First-principles data

Ag₂GeS₂Se(1 0 0) slab (Cmc2₁, #36), 11.8 Å film
functional: HSE06
electron affinity: 4.08 eV

Sr₅Se₄Te(1 0 0) slab (I4/m, #87), 5.0 Å film
functional: HSE06
electron affinity: 1.81 eV

PbCd₃Se₂Te₂(0 1 0) slab (Amm2, #38), 15.1 Å film
functional: HSE06
electron affinity: 3.49 eV

NaO2Br (P21/c), (010) surface, 5.7 Å film
functional: HISS
electron affinity: 1.45 eV

titanium iron platinum antimonide Ti₂FePtSb₂ (I4̄2d, #122), (1 1 0) slab, 6.4 Å film
functional: r²SCAN
electron affinity: 4.21 eV

As₂SSe₂ (R3̄m, #166), 2D sheet, 2 layers
functional: rev-vdW-DF2
electron affinity: 4.82 eV

strontium calcium oxide SrCa₄O₅ (C2/m, #12), (0 1 0) slab, 6.8 Å film
functional: HSE06
electron affinity: 1.10 eV

magnesium zinc oxide Mg₃ZnO₄ (Cm, #8), (0 1 0) slab, 8.2 Å film
functional: MS-PBEl
electron affinity: 2.52 eV

Zr3TiS8, neutral S vacancy (next to 1 Ti and 2 Zr) in a sheet, 36-atom cell
functional: r2SCAN+D3(BJ)-ATM
electron affinity: 5.26 eV

LaAuAsH(112̄0) slab (P3m1, #156), 8.7 Å film
functional: HSE06
electron affinity: 3.47 eV

CsVSSe₂(1 0 0) slab (P1̄, #2), 10.9 Å film
functional: SOGGA
electron affinity: 3.79 eV

W₂SeTe₃ (P2/m, #10), 2D sheet, 1 layer
functional: r²SCAN
remark: doubtful
electron affinity: 3.79 eV

potassium mercury chloride K₂HgCl₄ (C2/m, #12), (0 1 0) slab, 10.4 Å film
functional: r²SCAN
electron affinity: 4.18 eV

Ba2SrS3 (P-3m1), (10-10) surface, 15.2 Å film
functional: HSE06
electron affinity: 2.08 eV

CuBSSe(0 1 0) slab (Cc, #9), 7.2 Å film
functional: HSE06
electron affinity: 3.60 eV

Ga5PAs3Sb (R3m), (11-20) surface, 4.0 Å film
functional: HSE06
electron affinity: 3.45 eV

nickel sulfide NiS₂ (P2₁/c, #14), 2D sheet, 2 layers
functional: HISS
electron affinity: 3.81 eV

lanthanum selenide La₂Se₃ (P2₁/m, #11), (0 0 1) slab, 8.4 Å film
functional: OFR2
electron affinity: 2.72 eV

indium cadmium bromide InCdBr₃ (Pnma, #62), (0 0 1) slab, 15.1 Å film
functional: HISS
electron affinity: 3.47 eV

SnGeSe₂ (P2₁/c, #14), 2D sheet, 2 layers
functional: LDA
electron affinity: 3.84 eV

KBS₂(101̄1) slab (R3̄c, #167), 10.7 Å film
functional: HSE12s
electron affinity: 2.38 eV

CsHSe, (100)-cut slab, about 10 Å thick (on the ordered crystal's own axes), with Rb for the outermost Cs
functional: PBEsol
electron affinity: 1.73 eV

strontium calcium silver arsenide SrCaAg₂As₂ (P3̄m1, #164), (112̄0) slab, 8.9 Å film
functional: PBEsol
electron affinity: 3.53 eV

W2S3Te (P2/m), sheet, 3 layers
functional: rVV10
remark: doubtful
electron affinity: 3.67 eV

cadmium oxide CdO, (110)-cut slab, about 11 Å thick, with Zn for the outermost Cd
functional: HSE03
electron affinity: 4.90 eV

lanthanum copper oxide LaCuO₃ (Pbcm, #57), (0 1 0) slab, 19.0 Å film
functional: vdW-DF3-opt1
electron affinity: 4.35 eV

In4GaAs3Sb2 (R3m), (11-20) surface, 8.7 Å film
functional: HSE06
electron affinity: 3.79 eV

potassium thallium vanadium selenide K₂TlVSe₄ (I4̄2m, #121), (0 0 1) slab, 7.6 Å film
functional: r²SCAN
electron affinity: 4.03 eV

InSb (P42/mnm), (101) surface, 12.0 Å film
functional: GAM
electron affinity: 3.88 eV
experimental value: InSb (F-43m): electron affinity 4.59 eV (300 K)

gallium sulfide GaS (C2/m, #12), 2D sheet, 2 layers
functional: r2SCAN+D3(BJ)
electron affinity: 3.47 eV

Al₂PAs, (110)-cut slab, about 8 Å thick, with Sb for the outermost As
functional: optB88-vdW
electron affinity: 4.36 eV

rubidium silver fluoride RbAgF₂ (R3̄m, #166), (101̄0) slab, 3.5 Å film
functional: HSE03
electron affinity: 2.30 eV